intermetallic LaAg2Au2In [Imm2] by LDA (remark: doubtful: it includes the strain energy of another functional's geometry) => energy of mixing from LaAg4In and LaAu4In in the F-43m structure -27.71 meV/atom